Task: estimate the transition-state theory on rev-vdW-DF2//r2SCAN+rVV10 result for the reaction TiCl3* → TiCl2* + Cl* (further dissociation; following TiCl4 → TiCl3* + Cl*; the grafted Ti is bonded to seven Co of the surface) on bare Co(0001) (0.84 nm² cell) (remark: not checked against measurements).
Answer: log10 of the rate constant of crossing the barrier in s⁻¹ (100 °C) 7.1, log10 of the rate constant of crossing the barrier in s⁻¹ (200 °C) 8.3, log10 of the rate constant of crossing the barrier in s⁻¹ (300 °C) 9.0 and log10 of the rate constant of crossing the barrier in s⁻¹ (400 °C) 9.6

Q: What does LAK on r2SCAN geometries give for a Ga atom (bonded to 4 O at 1.81 to 1.87 Å) in Ga-Zn-O in the amorphous phase (Ga:Zn at. ratio 5:1) (defect-free, quenched sample 8) (remark: such values missed their lab check; a learned potential made the glass)?
A: The quadrupole coupling C_Q of ⁷¹Ga is 12.2 MHz.

Q: What does ωB97X-D3(BJ) give for the ligand-exchange pathway from MoF6 + GeH4 to MoHF5 + GeH3F in the gas phase?
A: The activation entropy at 298 K and 1 bar (from separated reactants, singlet path) is -134.3 J/(mol K) and the zero-point contribution to the activation enthalpy (from separated reactants, singlet path) is 9.5 kJ/mol.

Q: What does DD-PBE0 on HSE06 geometries give for a vanadium atom occupying a Mg lattice site in rock salt magnesium oxide (charge +2, spin 1/2, about D4h symmetry, nucleus: Mg with 6 O at 2.06 to 2.13 Å, 3.01 Å from the atom with the most spin, mean of 4 alike)?
A: The quadrupole coupling eQVzz/h of ²⁵Mg is -1.61 MHz and the net spin on the atom (in its Voronoi cell) is 0.001 electrons.

Task: estimate the r2SCAN+rVV10 result for a K atom occupying a Mo lattice site in 2H-molybdenum diselenide.
Answer: distance from the K atom to its nearest neighbour, Se (charge +1) 2.75 Å, displacement of the K atom from the lattice site (charge +1) 0.65 Å, distance from the K atom to its nearest neighbour, Se (charge 0) 2.74 Å, displacement of the K atom from the lattice site (charge 0) 0.49 Å, distance from the K atom to its nearest neighbour, Se (charge -2) 2.78 Å and displacement of the K atom from the lattice site (charge -2) 0.04 Å

Task: estimate the r2SCAN+rVV10 result for an O vacancy near the interface of SiO2 on the polar faces of Al0.25Ga0.75N (5.9 Å into the amorphous SiO2 from interface 1, the metal face, (0001), of Al0.25Ga0.75N against SiO2, total charge 0, reaction: among the atoms of Si-Si + H2, a step that breaks H-H and forms Si-H and Si-H) (remark: one path at one site in one model; a more direct path may be much lower; may include a change elsewhere in the stack; not checked against measurements).
Answer: reverse barrier 4.38 eV

Q: What does binary-encounter-Bethe (BEB) theory on G0W0 levels//ωB97X-D3(BJ) give for gaseous Al(allyl)3 (name: tris(allyl)aluminium) (remark: not checked against measurements)?
A: The total electron-impact ionization cross section at 10 eV is 0.676 Å², the total electron-impact ionization cross section at 12 eV is 1.98 Å², the total electron-impact ionization cross section at 15 eV is 5.11 Å², the total electron-impact ionization cross section at 20 eV is 11.4 Å², the total electron-impact ionization cross section at 30 eV is 20.3 Å² and the total electron-impact ionization cross section at 50 eV is 27.0 Å².

Task: estimate the PBEsol on HSE06 geometries result for a Ge atom occupying an Y lattice site complexed with an interstitial H atom in C-type yttrium oxide (charge +1, spin 1/2, on the Y site with 6 O at a mean 2.28 Å, about C1 symmetry, nucleus: Ge with 3 O at 1.81 to 1.85 Å, part of the defect and with the most spin) (remark: this charge is never the stable one).
Answer: quadrupole coupling eQVzz/h of ⁷³Ge -18.5 MHz and net spin on the atom (in its Voronoi cell) 0.308 electrons

Q: What does HSE06-D3(BJ)//r2SCAN+rVV10 with a CCSD(T) cluster correction give for the reaction Si2H5* + H* → SiH2* + SiH4(g) (elimination from an adsorbed fragment; the group's SiH3 leaves with the other site's H, and its Si atom bonds to that site) at neighbouring atoms of two dimers in one row (Ge-Si2H5 and Ge-H) on H/Ge(001)-(2×1), H-covered everywhere but the reaction site (2.56 nm² cell) (remark: not checked against measurements; a lower path may exist)?
A: The activation barrier is 2.63 eV and the reverse barrier (from the adsorbed products) is 1.74 eV.

Task: estimate the DFT-PBEsol result for the band of the rock of CH3 bonded to Si (mixed with the antisymmetric Si-C stretch of CH3 bonded to Si; the 3rd highest in wavenumber of 3 such; 2 modes per cell) at the reacting site before the step O-SiMe3* + SiCl4 → O-SiCl3* + SiMe3Cl (earlier: SiMe3(NMe2) binds at O-H and loses NMe2 as HNMe2) on (101) surface of α-cristobalite SiO2 with 4.9 Q³ silanols/nm² (1.6 nm² cell) (remark: not checked against measurements; less sure, as it couples to atoms that were held; rough, from few k-points).
Answer: infrared intensity (per cell, summed over both in-plane directions) 33 km/mol

Task: estimate the r2SCAN+rVV10 result for the reaction As-As + HCl → As-Cl + H-As of one molecule with one As-As bond in As2Se3 in non-crystalline form (at one 2.53 Å bond picked for a low product, with the attacked As bonded to 2 Se and 1 As, and the leaving As to 1 Se and 2 As at angles of 85° and 95° to the bond) (remark: a learned potential made the glass).
Answer: calculated gap of the cell at Γ (before the molecule comes) 1.53 eV, calculated gap of the cell at Γ (with the molecule beside it, before it reacts) 1.48 eV, calculated gap of the cell at Γ (at the transition state) 1.06 eV and calculated gap of the cell at Γ (in the product) 1.50 eV

Q: What does PBEsol on HSE06 geometries give for La on Hf's site next to interstitial H in HfSiO4 in I41/amd (charge +2, spin 1, about C1 symmetry, nucleus: La with 8 O at 2.33 to 2.47 Å and 1 H at 2.65 Å, part of the defect, 4.78 Å from the atom with the most spin) (remark: the defect's images may have set the spin's place)?
A: The net spin on the atom (in its Voronoi cell) is 0.013 electrons.